DFT results

orthorhombic Cd1 Ge1 Na2 Se2 Te2 (Fmm2) by r2SCAN => crystallographic density D<sub>x</sub> 4.118 g/cc, average nearest-neighbor distance 2.590 angstrom, lattice parameter along the a axis 8.418 angstrom, unit-cell edge length b 8.824 angstrom, unit-cell edge length c 13.99 angstrom, mean distance d<sub>avg</sub> of the 4 nearest atoms from the Na site 2.941 angstrom
rhombohedral Cd2 Hg1 Mg1 Te4 (R3m) by HSE06 => crystallographic density D<sub>x</sub> 5.703 g/cc, average nearest-neighbor distance 2.826 angstrom, lattice parameter along the a axis 4.629 angstrom, unit-cell edge length c 45.20 angstrom, mean distance d<sub>avg</sub> of the 4 nearest atoms from the Cd site 2.839 angstrom
trigonal Mn4 S3 Se1 (P3m1) by PBEsol => crystallographic density D<sub>x</sub> 3.715 g/cc, average nearest-neighbor distance 2.411 angstrom, lattice parameter along the a axis 3.980 angstrom, unit-cell edge length c 12.87 angstrom, mean distance d<sub>avg</sub> of the 4 nearest atoms from the Mn site 2.431 angstrom
tetragonal Cu1 Ni2 Ru3 (P4mm) by PBEsol => crystallographic density D<sub>x</sub> 11.00 g/cc, average nearest-neighbor distance 2.536 angstrom, lattice parameter along the a axis 2.616 angstrom, unit-cell edge length c 10.68 angstrom, mean distance d<sub>avg</sub> of the 12 nearest atoms from the Ru site 2.595 angstrom
triclinic Hf1 S5 Te1 Zr2 (P1), P1 ordering, 56% unlike pairs by HSE06+D3 => crystallographic density D<sub>x</sub> 4.801 g/cc, average nearest-neighbor distance 2.577 angstrom, lattice parameter along the a axis 6.404 angstrom, unit-cell edge length b 7.323 angstrom, unit-cell edge length c 9.726 angstrom
orthorhombic Hf3 Ni1 P1 (Cmcm) by r2SCAN => crystallographic density D<sub>x</sub> 11.22 g/cc, average nearest-neighbor distance 2.536 angstrom, lattice parameter along the a axis 3.499 angstrom, unit-cell edge length b 11.34 angstrom, unit-cell edge length c 9.324 angstrom, mean distance d<sub>avg</sub> of the 6 nearest atoms from the P site 2.524 angstrom
monoclinic Li2 Na2 O4 Rh1 (C2/m) by PBEsol => crystallographic density D<sub>x</sub> 3.797 g/cc, average nearest-neighbor distance 2.004 angstrom, lattice parameter along the a axis 10.57 angstrom, unit-cell edge length b 3.142 angstrom, unit-cell edge length c 7.608 angstrom, conventional unit-cell parameter β 128.3 degrees
monoclinic Au4 Ti1 (C2/m) by r2SCAN => crystallographic density D<sub>x</sub> 16.15 g/cc, average nearest-neighbor distance 2.800 angstrom, lattice parameter along the a axis 7.531 angstrom, unit-cell edge length b 4.914 angstrom, unit-cell edge length c 4.932 angstrom, conventional unit-cell parameter β 109.6 degrees
Cr2CoB2 (Immm) by r2SCAN => crystallographic density D<sub>x</sub> 7.123 g/cc, average nearest-neighbor distance 1.967 angstrom, lattice parameter along the a axis 3.008 angstrom, unit-cell edge length b 4.343 angstrom, unit-cell edge length c 6.585 angstrom, mean distance d<sub>avg</sub> of the 15 nearest atoms from the Cr site 2.468 angstrom
tetragonal Ag7 Mo1 (I4/mmm) by PBEsol (remark: not the ground state; doubtful) => crystallographic density D<sub>x</sub> 10.49 g/cc, average nearest-neighbor distance 2.873 angstrom, unit-cell edge length c 8.161 angstrom, mean distance d<sub>avg</sub> of the 12 nearest atoms from the Mo site 2.877 angstrom
V2PtAuNi8 (P-4m2) by PBEsol => crystallographic density D<sub>x</sub> 11.47 g/cc, average nearest-neighbor distance 2.421 angstrom, lattice parameter along the a axis 4.618 angstrom, unit-cell edge length c 6.540 angstrom, mean distance d<sub>avg</sub> of the 16 nearest atoms from the Pt site 2.724 angstrom
trigonal Be1 Mg5 S3 Se3 (P3m1) by r2SCAN => crystallographic density D<sub>x</sub> 2.801 g/cc, average nearest-neighbor distance 2.400 angstrom, lattice parameter along the a axis 4.017 angstrom, unit-cell edge length c 19.66 angstrom, mean distance d<sub>avg</sub> of the 4 nearest atoms from the Mg site 2.486 angstrom